Calculated properties

Within vdW-DF-C09, the neutral Ti_Rh defect in tetragonal RhTiBaP₂ in I4̄m2 (25-atom supercell) (remark: doubtful: the average over energy may be far from the value at the Fermi level itself, and can even change the other way) is found to have a density of states within about 0.4 eV of the Fermi energy of 0.492 states/eV per atom.
The P_S defect in cubic Bi₂Rh₃S₂ in I2₁3 (1 out of 8) was studied in r2SCAN, where its density of states within about 0.4 eV of the Fermi energy equals 0.488 states/eV per atom.
Within TM, hexagonal SnTi₄C₂P in P6̄m2 is found to have a density of states within about 0.4 eV of the Fermi energy of 0.389 states/eV per atom.
The Pt_Ti defect (site 1 of 2) in D024 Pd₃Ti (1 out of 12) was studied in r2SCAN, where its density of states within about 0.4 eV of the Fermi energy equals 0.391 states/eV per atom.
The Si_Al defect (site 6 of 6) in trigonal Al₆Cu₃Co in P3m1 (1 out of 18) was studied in PBEsol, where its density of states within about 0.4 eV of the Fermi energy equals 0.237 states/eV per atom.
Within HSE06, the Sn_In defect in orthorhombic In₂Mg₅Sr in Immm (1 out of 6) is found to have a density of states within about 0.4 eV of the Fermi energy of 0.316 states/eV per atom.
Within r2SCAN, the Cu_Pd defect (12-fold site) in tetragonal InPd₅Ge in P4/mmm (1 out of 20) is found to have a density of states within about 0.4 eV of the Fermi energy of 0.271 states/eV per atom.
monoclinic Ti₅Zr₃Si₄ in Pm was studied in BLYP, where its density of states within about 0.4 eV of the Fermi energy equals 0.710 states/eV per atom.
Within WC, the Ir_Co defect in trigonal AlCo₂Si₂ in P3̄m1 (1 out of 18) is found to have a density of states within about 0.4 eV of the Fermi energy of 0.329 states/eV per atom.
Within PBEsol, the neutral Va_Mg defect in monoclinic MgCa₄ in Cc (30-atom supercell) is found to have a density of states within about 0.4 eV of the Fermi energy of 1.239 states/eV per atom.
The Pd_Ag defect (site 1 of 2) in triclinic Al₅Ag₄ in P1̄ (1 out of 16) was studied in PBEsol, where its density of states within about 0.4 eV of the Fermi energy equals 0.321 states/eV per atom.
monoclinic Nb₂Ta₄Si₂C₇P in Cm (intermediate defect pair) was studied in r²SCAN+SOC, where its density of states within about 0.4 eV of the Fermi energy equals 0.333 states/eV per atom.
Within PBEsol, orthorhombic Al₁₀Cu₂PtAg₃ in Amm2 is found to have a density of states within about 0.4 eV of the Fermi energy of 0.368 states/eV per atom and an energy of mixing ΔE_mix (reference states: Ag₂CuAl₅ and Pt₂CuAl₅, both in space group Cmmm) of 8.363 meV/atom.
Within r2SCAN, a neutral Te vacancy in a sheet of Ni2TeSe3 (36-atom cell) is found to have a density of states within about 0.4 eV of the Fermi energy of 0.380 states/eV per atom.
Within SG4, the Au_Cu defect in cubic Ir₄Cu₃CaO₁₂ in Im3̄ (1 out of 6) is found to have a density of states within about 0.4 eV of the Fermi energy of 0.639 states/eV per atom.
cubic InTi₃ in Fm3̄m was studied in BEEF-vdW, where its density of states within about 0.4 eV of the Fermi energy equals 1.299 states/eV per atom, its spin polarization ratio near the Fermi energy equals -12.37 % and its maximum atom-resolved spin moment equals 1.076 μ_B.
trigonal Sn₄NbS₆Se₄ in P3m1 was studied in r²SCAN+rVV10, where its density of states within about 0.4 eV of the Fermi energy equals 0.167 states/eV per atom.
The neutral Va_W defect (next to 4 Ta and 4 W) in orthorhombic MoW₂Ta in Pmmm (32-atom supercell) was studied in BEEF-vdW, where its density of states within about 0.4 eV of the Fermi energy equals 0.591 states/eV per atom.
Within SOGGA, Ga substituting for Mg (site 1 of 4) in Mg9In2Al in P4/mmm (1 in 36) is found to have a density of states within about 0.4 eV of the Fermi energy of 0.399 states/eV per atom.
Within PBEsol, monoclinic AgCu₇La₂Si₄ in Cm is found to have a density of states within about 0.4 eV of the Fermi energy of 0.339 states/eV per atom and an energy of mixing ΔE_mix (reference states: LaAg₄Si₂ and LaCu₄Si₂, both in space group Cmmm) of 3.034 meV/atom.
cubic PbSn₃Cu₂ in Pn3̄m was studied in PBEsol (remark: doubtful), where its density of states within about 0.4 eV of the Fermi energy equals 0.527 states/eV per atom and its energy of mixing ΔE_mix (reference states: CuSn₂ and CuPb₂, both in space group Fm3̄m) equals 11.93 meV/atom.
Within revTPSS, PdNiSn4 in P4/mmm is found to have a density of states within about 0.4 eV of the Fermi energy of 0.430 states/eV per atom.
Ba2Sr4Bi3O2 in I4/mmm was studied in HSEsol, where its density of states within about 0.4 eV of the Fermi energy equals 0.482 states/eV per atom.
tetragonal In₅RhYb in P4/mmm was studied in PBEsol (remark: doubtful), where its density of states within about 0.4 eV of the Fermi energy equals 1.351 states/eV per atom.